compound	space group	case	functional	remark	result
one gallium atom incorporated on the silicon sublattice of CoSi at 0.6 Å below the Co/Si-terminated (100) face	-	-	rev-vdW-DF2	-	height h of Ga above the top atoms of the bare surface -0.41 angstrom; displacement Δr of Ga from its nominal lattice site 0.25 angstrom; minimum Ga–Co interatomic distance 2.32 angstrom; minimum Ga–Si interatomic distance 2.66 angstrom; Bader net atomic charge Q(Ga) 0.35 e; largest host-lattice atomic displacement u_max 0.14 angstrom
AlN(0001) with co-adsorbed H on surrounding sites	-	reaction Mg(C5H5)2(g) + NH2* → NH(MgC5H5)* + C5H6(g) (exchange with a surface group; the two bonds swap partners) at a surface Al atom, H coverage of 3/4 monolayer, adjacent Al-H group, surface supercell of 1.00 nm²	rev-vdW-DF2//r2SCAN+rVV10	not checked against measurements; the surface rearranged as it relaxed	adsorption energy before reaction (negative if bound) -1.10 eV; E(separated products) − E(separated reactants) -0.05 eV; E_rxn with the gaseous product still adsorbed, relative to the separated reactants -0.55 eV; energy required to desorb the gaseous product 0.50 eV
Si(100)-(2×1), with one OH and one H on each dimer, and every OH on the same side of the row	-	Ru atom (in O3Ru; bonded to 3 O, and to Si of the surface) of reacted RuO4 (split into O2Ru (on Si) and 2 × O (on Si)), coverage 0.85 per nm²	r2SCAN+rVV10	other products may be lower	min. Ru-O bond distance 2.06 angstrom; longest Ru–O bond length 2.20 angstrom; d(Ru–Si_surf) 2.27 angstrom; Δz above the uppermost heavy atom of the adsorbate-free surface -2.0 angstrom
layered hexagonal AlN doped with 8.33 cat% Gd, held flat	-	in-plane cell vectors of the wurtzite phase's (0001) plane scaled by +3% biaxial strain, one special quasi-random Al44Gd4N48 cell	HSE06 on r2SCAN+rVV10 geometries	this method missed its lab check; 4f levels left out	calculated bandgap energy (counting any defect levels) 3.64 eV
the gas-phase dissociative ionization e⁻ + PClBr2 → PClBr + Br⁺ + 2 e⁻	-	-	PBE0-D3(BJ)//ωB97X-D3(BJ)	not checked against measurements	thermodynamic threshold (T = 0 K) 14.34 eV
aqueous conversion of [NbO(C6H4O2)(OH)2(H2O)]⁻ (distorted octahedral, singlet, ligand bound by 2 phenolic O) to [NbO(C6H4O2)(OH)2]⁻ (square pyramidal, singlet, ligand bound by 2 phenolic O)	-	balanced by liquid water; ligand, in any protonation state: catecholate	PBE0-D3(BJ)/SMD//B3LYP-D4 with no outer waters	not checked against measurements	standard free energy change ΔG° at 25 °C -4.7 kJ mol⁻¹
Ti2CN	I41/amd	H bound to the Ti vacancy, H coordination: 1 C, incl. E_f(V_Ti) vs. elemental Ti, H source: H2 gas	r2SCAN+rVV10 on rescaled r2SCAN geometries	not checked against measurements	energy of solution ΔE_sol (ZPE not included) 5.44 eV; energy of solution corrected for zero-point vibrations using r2SCAN frequencies 5.55 eV
freestanding ZrO2 membrane with (011) faces and 8 cation layers, derived from the polar oIII polymorph (Pca2_1)	-	clean slab at -3% equibiaxial strain, polar axis along [001], surfaces named for the initial (as-cut) polarization direction	r2SCAN+rVV10	not checked against measurements; the film left that phase as it relaxed, and what it became depends on the search; the k-mesh can miss a band edge	ionization energy at the positive polar face 5.95 eV; ionization potential of the negatively polarized surface 5.93 eV; Eea (positively polarised face) 2.06 eV; electron affinity of the negative polar surface 2.05 eV; calculated bandgap energy (counting any surface states) 3.88 eV
gas-phase reaction GeH3(OiPr) → GeH3(OH) + propene	-	-	CCSD(T)//PBE0-D3(BJ)	not checked against measurements	reaction enthalpy at 298 K 59.0 kJ mol⁻¹
loss of a neutral Ti atom on electron ionization of gaseous Ti(NH2) to leave NH2⁺ and 2 free electrons	-	-	PBE0-D3(BJ)//ωB97X-D3(BJ)	not checked against measurements; a ground state's spin is unsure	thermodynamic threshold (T = 0 K) 14.73 eV
Sn3Pt2	P63/mmc	after r2SCAN structural relaxation	HSE06	-	product of bulk resistivity and electron mean free path for current along a, with constant mean free path 11.9 ×10⁻¹⁶ Ω m²; ρ₀λ product along c (constant mean free path approximation) 29.5 ×10⁻¹⁶ Ω m²; ρλ product (constant mean free path, from the direction-averaged conductivity) 14.9 ×10⁻¹⁶ Ω m²
bare Co(0001)	-	reaction CoCp2 → C10H9Co* + H* (by C-H scission; CoCp2 = bis(cyclopentadienyl)cobalt) at a full inhibitor layer of aniline (bound by aniline → C6H6N* + ½ H2; 2.0 per nm²), 1.47 nm² cell	optB88-vdW//r2SCAN+rVV10	not checked against measurements; an unconfirmed saddle; its electronic state is in doubt; the inhibitors move aside, over an unknown barrier	ETS − EIS, with the adsorbed state as initial state (IS) 1.05 eV
antiparallel bilayer of ZrS2 on H-MoTe2 in AbA CbA stacking	-	registry given bottom first, anions in caps, strained to a shared lattice constant a	r2SCAN+rVV10	not checked against measurements; rough, as the gap is nearly or fully closed	valence band maximum at the K point with respect to the top-surface vacuum level -5.447 eV; contribution of layer 1 from the bottom to the valence band maximum 100 %; contribution of layer 2 from the bottom to the valence band maximum 0.00 %; energy of the conduction band bottom at M with the top-side vacuum level set to zero -5.406 eV; layer 1 contribution to the CBM (layers counted from the bottom) 4 %; layer 2 contribution to the CBM (layers counted from the bottom) 96 %
bare NiSi(010), in the setting Pnma, whose b is the shortest axis	-	surface Ni atom (bonded to 4 Si, and to Si of the adsorbate; level with the adsorbate-free surface's top heavy atom) beside reacted SiCl2 (split into ClSi (on Ni and Si) and Cl (on Si)), coverage 0.89 per nm²	RPBE ΔSCF on r2SCAN+rVV10 geometries	its lab check passed, but had no case like this; the thin slab distorts; the surface is metastable, as it has a lower form; its calibration, in a metal, may not carry over; other products may be lower	nickel 2p3/2 electron binding energy below the Fermi level after calibration against a single experimental peak 853.26 eV
SrTiO3/LaAlO3 superlattice (perovskite structure, (001) orientation)	-	3/1 cation-layer stacking, stress-free	r2SCAN+rVV10	not checked against measurements	E − 0.75 E(perovskite SrTiO3) − 0.25 E(perovskite LaAlO3) 27.9 meV per formula unit
pristine (001) facet of m-HfO2	-	O atom (in C2H3O; bonded to C, and to Hf of the surface) of reacted acetic acid (split into C2H3O (on Hf and O) and OH (on Hf)), θ = 0.95 nm⁻²	r2SCAN ΔSCF on r2SCAN+rVV10 geometries	not checked against measurements; the surface is metastable, as it has a lower form; other products may be lower	ΔBE(O 1s) vs. O bonded to C in AcOH(g) -0.05 eV; initial-state part of BE(O 1s) − BE(1s of C-bonded O in AcOH gas) 1.81 eV; screening term in ΔEB(O 1s) relative to C-bound O in AcOH(g) -1.86 eV
amorphous InGaZnO4 of low density (4.75 g/cm³)	-	Zn atom (bonded to 4 O; 3.32 Å from the defect) at an O vacancy (charge +2; the missing O was bonded to 2 In and 2 Zn; nearest metals Zn at 1.9 Å, Zn at 2.3 Å, In at 2.3 Å, In at 3.0 Å and Zn at 3.3 Å)	HSE06 on r2SCAN geometries	such values missed their lab check; a learned potential made the glass; the structure isn't a minimum in HSE06; includes a lasting rearrangement of the glass	electric quadrupole interaction constant C_Q(⁶⁷Zn) 47.9 MHz
clean NiAl(110) surface	-	surface Ni atom (bonded to 6 Al and 4 Ni, and to C of the adsorbate; level with the adsorbate-free surface's top heavy atom) beside intact adsorbed MgCp2, θ = 1.08 nm⁻²	r2SCAN on r2SCAN+rVV10 geometries	partly dissociated, with a bond stretched by over 18%	ground-state Bader charge of Ni -1.27 e; q_Bader(Ni) with the core hole (hole charge included) -0.52 e
gas-phase dissociative ionization e⁻ + InMe(NH2) → In(NH2) + CH3⁺ + 2 e⁻	-	-	ωB97M-V//ωB97X-D3(BJ)	not checked against measurements	thermodynamic threshold (T = 0 K) 10.55 eV
wurtzite zinc oxide	-	sodium–magnesium defect pair (Na_Zn–Mg_Zn), charge -1, atom: Mg with 4 O at 1.91 to 1.97 Å, part of the defect	r2SCAN ΔSCF	such values missed their lab check, which had only other elements; the frozen core may make Mg's shifts 10 to 20% too large	Mg 2p core-level binding energy shift relative to substitutional Mg on the Zn site in charge state 0 -0.56 eV; initial-state contribution to the Mg 2p core-level shift relative to substitutional Mg on the Zn site in charge state 0 -0.55 eV; final-state screening term in ΔEB(Mg 2p) relative to Mg_Zn(q = 0) -0.01 eV
bcc niobium	-	V_Nb migration, path: a nearest-neighbour hop	RPBE	an unconfirmed saddle	migration energy ΔEm 0.44 eV
m-Hf0.5Zr0.5O2 (101) slab in vacuum (P21/c, 8 cation layers)	-	interleaved Hf and Zr atomic planes, adsorbate-free	one-shot HSE06 on r2SCAN+rVV10 orbitals and geometries	not checked against measurements	surface energy γ (mean of both faces) 1.63 J m⁻²; E − E(bulk monoclinic P21/c) 523.2 meV per cation
fluorinated β-Ga2O3(010), with 11.6 F per nm²	-	reaction Ga* + 3 F* + Hacac(g) → Ga vacancy + GaF2(acac)(g) + HF(g) at a top Ga atom (originally bonded to 3 F and 2 O), 1.37 nm² cell	ωB97M-V//r2SCAN+rVV10	r2SCAN+rVV10 missed its lab check on which materials etch; the surface is metastable, as it has a lower form	overall reaction energy, normalized per atom removed 3.79 eV
gas-phase ion-pair formation e⁻ + GaCl2(NHtBu) → GaCl2⁻ + NHtBu⁺ (rearranged) + e⁻	-	-	r2SCAN-D4//ωB97X-D3(BJ)	not checked against measurements	thermodynamic threshold (T = 0 K) 5.31 eV
Cu	Fm-3m	Ag migration by the vacancy mechanism, path: the lowest for long-range travel, on Cu's site, paired with a vacancy of Cu	GGA-PBEsol	this method missed its lab check	lowest principal component of the activation elastic dipole tensor, transition state minus the orientation average of the ground state (positive if the crystal expands) -1.2 eV; intermediate principal value of the saddle-point elastic dipole tensor relative to the orientation-averaged ground state (positive = expansive) 0.2 eV; largest eigenvalue of ΔPij = Pij(saddle) − ⟨Pij(ground state)⟩ averaged over orientations (positive for lattice expansion) 6.0 eV
Al(hfac) adsorbed on Ru(0001)	-	hfac: hexafluoroacetylacetonate	r2SCAN+rVV10//rev-vdW-DF2	the same calculation in rev-vdW-DF2 missed its lab check	formation energy (reference states: Al(s), H2O(g), CH4(g), HF(g), H2(g)) 5.95 eV
amorphous Ga-Zn oxide (Ga:Zn = 5:1)	-	O atom (of a hydroxyl; neighbours Ga at 1.88 Å (which has 5 O), Zn at 2.20 Å (5 O); H at 0.964 Å; 0.96 Å from the defect) at interstitial H (charge -1; as a hydroxyl; nearest metals Ga at 2.6 Å, Zn at 2.7 Å, Ga at 3.1 Å, Ga at 3.2 Å and Ga at 3.3 Å)	HSE06 on r2SCAN geometries	such values missed their lab check; a learned potential made the glass; metals trap two of the electrons, and in HSE06 such forms are almost never as stable as charge +1; includes a lasting rearrangement of the glass	oxygen-17 quadrupolar coupling C_Q -7.07 MHz; quadrupole asymmetry parameter η 0.35
Hf0.5Zr0.5O2:Fe (Pca2₁, 18.8% cation-site substitution, 4.69% of O sites vacant for charge balance)	-	stress-free, one SQS (Hf13Zr13Fe6O61), homogeneous switching, polar layers become spacers and spacers become polar	LDA	not checked against measurements; an electronic state is unsure	ferroelectric switching barrier 61.2 meV per formula unit; relative energy of the reversed state (initial state = 0, dopants not redistributed) 45.6 meV per formula unit
Ru(Me-amd)2(CO)2 adsorbed on Al-terminated RuAl(100)	-	Me-amd: N,N'-dimethylacetamidinate	detailed balance with unit sticking on r2SCAN+rVV10//rev-vdW-DF2	the same calculation in rev-vdW-DF2 missed its lab check on binding energies	desorption rate constant at 200 °C, log10(k/s⁻¹) -1.3; desorption rate constant at 300 °C, log10(k/s⁻¹) 2.8; desorption rate constant at 400 °C, log10(k/s⁻¹) 5.6
dissociative electron attachment to gas-phase Ru(PF3)4 producing Ru(PF3)3⁻ and PF3	-	-	r2SCAN-D4//ωB97X-D3(BJ)	not checked against measurements	thermodynamic threshold (T = 0 K) -0.65 eV
wurtzite gallium nitride	P63mc	nitrogen-on-gallium antisite, spin-1/2 defect with charge +1 in a roughly C_3v configuration	PBEsol on HSE06 geometries	-	summed spin population Σρ(Ga) 0.10 electrons; summed spin population Σρ(N) 0.90 electrons
Si nitride Si-N bond cleavage by HF + H3O⁺ (Si(NHSiH3)F2-NHSiH3 cluster, water as solvent)	-	associative mechanism, not the lowest pathway located, 3 additional explicit waters, preformed etchant complex at 1 mol/L	r2SCAN-D4/SMD//B3LYP-D4	this method missed its lab check; ωB97M-V's Si-N barriers are far below those from measured etch rates	Δ‡G at 25 °C (greatest increase from the reactants or any preceding local minimum) 48.5 kJ mol⁻¹